Calculated properties

Zr2GeAs3 (P-4m2, no. 115); N12-SX; D(E) averaged from about 0.2 eV below to about 0.2 eV above EF 0.230 states/eV per atom
NbMoPt6 (P4/mmm), -0.5% biaxial strain in the (001) plane; r²SCAN; D(E) averaged from about 0.2 eV below to about 0.2 eV above EF 0.685 states/eV per atom; spin polarization around the Fermi energy 71.40 %; maximum site-projected spin moment 1.897 μ_B
Co4Ni (Immm); BEEF-vdW; D(E) averaged from about 0.2 eV below to about 0.2 eV above EF 1.163 states/eV per atom; spin polarization around the Fermi energy -75.56 %; maximum site-projected spin moment 1.721 μ_B
Pd2CuIn4 (C2/m, no. 12), at 1 GPa; r²SCAN; D(E) averaged from about 0.2 eV below to about 0.2 eV above EF 0.340 states/eV per atom
TaPCl (Cm, no. 8), -1% biaxial strain in the (001) plane; vdW-DF-C09; D(E) averaged from about 0.2 eV below to about 0.2 eV above EF 0.393 states/eV per atom; strain energy 1.802 meV per atom; average in-plane stress (tensile positive) -1.428 GPa
lanthanum monoantimonide (P4/mmm, no. 123); PBEsol (remark: doubtful); D(E) averaged from about 0.2 eV below to about 0.2 eV above EF 0.482 states/eV per atom; mean Fermi speed 3.803 10⁵ m/s
MgZrPdCd (F-43m); WC; D(E) averaged from about 0.2 eV below to about 0.2 eV above EF 0.515 states/eV per atom; mean Fermi speed 4.179 10⁵ m/s
InGaAs2 (R-3m), +0.75% biaxial strain in the (11-20) plane; PBEsol; D(E) averaged from about 0.2 eV below to about 0.2 eV above EF 0.539 states/eV per atom; mean Fermi speed 7.868 10⁵ m/s
BaAg2GeSSe3 (Cm), -0.75% uniaxial strain along [100]; PBEsol; D(E) averaged from about 0.2 eV below to about 0.2 eV above EF 0.011 states/eV per atom; strain energy 0.132 meV per atom; uniaxial tensile stress (negative in compression) -0.187 GPa
CoPt6In (P4/mmm), +1% biaxial strain in the (001) plane; optB88-vdW+SOC (remark: not the ground state); D(E) averaged from about 0.2 eV below to about 0.2 eV above EF 1.093 states/eV per atom; maximum site-projected spin moment 1.909 μ_B; maximum magnitude of the site-projected orbital moment 0.054 μ_B
Ag5Si2 (P-1, no. 2); SG4; D(E) averaged from about 0.2 eV below to about 0.2 eV above EF 0.306 states/eV per atom
NaNi2In2 (C2/m, no. 12), on the lattice of SrNi2In2; TASK; D(E) averaged from about 0.2 eV below to about 0.2 eV above EF 0.520 states/eV per atom